formula & system & theory & remark & bond length F-Mo [Å] & bond length F-Ti (to the surface) [Å] & height above the adsorbate-free surface's top heavy atom [Å] \\
\hline
bare anatase-phase TiO$_{2}$ (101) substrate & F atom (bonded to Mo, and to Ti of the surface; one of 2 alike) of intact adsorbed MoF6, at a coverage of 0.86/nm² & r2SCAN+rVV10 & at best metastable, as a reacted form is lower & 2.01 & 2.06 & 1.2 \\